DFT results

r2SCAN+rVV10 gives fcc Pd (111) on trigonal CaMg₂N₂ (0001) a shortest distance across of 2.15 Å and an interface dipole of 2.23 eV.
r2SCAN+rVV10 with HSE06 band edges gives fcc Al (111) on top of stannite Cu₂CdSnTe₄ (101), fit 4 (remark: this method failed a lab check: a barrier's change between two metals on one substrate) an electron barrier of 0.150 eV and a hole barrier of 0.363 eV.
r2SCAN+rVV10 predicts that I41/amd Sn(100) on Cmcm ZrSi2(021) has a work of separation of 1.28 J/m², a shortest distance across of 2.66 Å and a contact potential of -0.873 eV.
r2SCAN+rVV10 with HSE06 band edges predicts that a SnSe₂/In2Se3-oct van der Waals heterostructure has an electron barrier from the lower sheet into the upper of 0.321 eV.
HSE06 + spin-orbit coupling predicts that the Mg₀.₆₈₇₅Hg₀.₃₁₂₅Te/Mg₀.₅₆₂₅Cd₀.₄₃₇₅Te heterojunction on a (001) CdTe substrate has an electron barrier from the first layer into the second of 0.439 eV, a hole barrier from the first layer into the second of 0.132 eV, a theoretical first layer's gap of 1.57 eV and a theoretical second layer's gap of 2.14 eV.
r2SCAN+rVV10 with HSE06 band edges gives R-3m RbLaO2(10-14) on F-43m GaAs(110) a valence offset (film less substrate) of -1.57 eV and a conduction offset (film less substrate) of 1.87 eV.
r2SCAN+rVV10 gives fcc Al (111) on trigonal Ti₃O (0001) a work of separation of 3.66 J/m², a shortest distance across of 2.61 Å and a contact potential of -0.531 eV.
r2SCAN+rVV10 with HSE06 band edges gives cuprite Cu₂O (110) on a cubic Cu₃NbS₄ (110) substrate a valence offset (film less substrate) of 1.16 eV and a conduction offset (film less substrate) of 0.539 eV.
r2SCAN+rVV10 with HSE06 band edges predicts that marcasite-type NiSb₂ (010) on top of orthorhombic ScAlN₂ (100) [wurtzite (11-20)] (remark: this method failed a lab check: a barrier's change between two metals on one substrate) has an electron barrier of 2.51 eV and a hole barrier of 1.70 eV.
r2SCAN predicts that Zr₆CoBi₂ (space group #189) has a volume of 22.1 Å³/atom.
r2SCAN+rVV10 with HSE06 band edges gives tetragonal CuInSe₂ (110) on a cubic GeTe (110) substrate a valence offset (film less substrate) of -0.830 eV and a conduction offset (film less substrate) of -0.370 eV.
r2SCAN+rVV10 predicts that bcc Li (100) on tetragonal ZrS (001), fit 2 has a work of separation of 0.768 J/m², a shortest distance across of 2.21 Å and a contact potential of -0.403 eV.
r2SCAN+rVV10 predicts that C2/c Nb2O5(100) on Fm-3m NaCl(110) has a work of separation of 0.586 J/m², a shortest distance across of 2.29 Å and an interface dipole of 0.445 eV.
r2SCAN+rVV10 gives hexagonal Re (101̄0) on orthorhombic FeB (001) a work of separation of 4.67 J/m², a shortest distance across of 2.09 Å and a contact potential of 0.117 eV.
r2SCAN+rVV10 gives orthorhombic InGaN₂ (100) [wurtzite (11-20)] on cubic CsBr (110) a work of separation of 0.458 J/m², a shortest distance across of 2.93 Å and an interface dipole of 1.10 eV.
r2SCAN+rVV10 with HSE06 band edges gives fcc Cu (111) on top of hexagonal WSe₂ (0001) (remark: this method failed a lab check: a barrier's change between two metals on one substrate) an electron barrier of 0.495 eV and a hole barrier of 0.920 eV.
r2SCAN+rVV10 with HSE06 band edges gives Pnnm CaCl2(100) on Fd-3m Ge(100), fit 2 a valence offset (film less substrate) of -3.99 eV and a conduction offset (film less substrate) of 2.39 eV.
r2SCAN+rVV10 predicts that tetragonal TiAl (001) on hexagonal SrCuAs (101̄0) (remark: this method failed a lab check: work of separation) has a work of separation of 2.11 J/m².
r2SCAN gives Tb deposited on CdSe (0001) an interface energy of -3.08 J/m².
r2SCAN+rVV10 with HSE06 band edges gives Fm-3m Pb(100) on F-43m BAs(110) (remark: this method failed a lab check: a barrier's change between two metals on one substrate) an electron barrier of 1.54 eV and a hole barrier of 0.217 eV.
r2SCAN+rVV10 with HSE06 band edges predicts that VN (100)/single-layer WSe₂ (remark: this method failed a lab check: a barrier's change between two contacts, against spectra) has an electron barrier of 0.437 eV and a hole barrier of 1.31 eV.
r2SCAN+rVV10 with HSE06 band edges gives Fm-3m TiN(100) on P21/c As2Se3(010) (remark: this method failed a lab check: a barrier's change between two metals on one substrate) an electron barrier of 1.05 eV and a hole barrier of 0.915 eV.
r2SCAN+rVV10 gives tetragonal BaTiO₃ (100) on monoclinic Gd₃BiO₃ (100) a shortest distance across of 1.94 Å.
r2SCAN gives the CdAlBiTe (101̄4) surface (space group #160) a surface energy of 0.48 J/m2.